DFT results

According to DFT-r2SCAN, the point defect Cl_{O} in Al1 N1 O1 Zn1 (space group Pmc21, no. 26) (substituted fraction x = 1/8) has a lattice parameter a of 3.169 Å, a cell length b of 5.615 Å, a c-axis length of 5.210 Å, an average nearest-neighbor distance at the 2-coordinate dopant site of 2.316 Å and a ΔV/V (per-atom volumes) of 5.090 %. According to DFT-HSE06, the point defect H_{i} (q = 0) in As1 Ba2 Ge1 N1 (space group P21/m, no. 11) (40-atom host supercell) has a calculated width of the largest electronic gap close to E_F of 0.354 eV and a calculated E_LUMO − E_HOMO of 0.000 eV.